Simulation summary

amorphous In-Ga-Zn oxide (In:Ga:Zn = 1:3:6), O atom (neighbours Ga at 1.84 Å (which has 4 O), Zn at 1.91 Å (4 O), Zn at 2.07 Å (4 O); 2.6 Å from the defect) at interstitial H (charge -1; as H on metal; nearest metals Zn at 1.6 Å, Zn at 1.8 Å, Ga at 2.5 Å, Zn at 3.1 Å and Zn at 3.3 Å) by r²SCAN (remark: such values missed their lab check; a learned potential made the glass; usually not the lowest form at this charge) => ¹⁷O quadrupole coupling constant (C_Q) 4.56 MHz, asymmetry parameter η of the electric field gradient tensor 0.09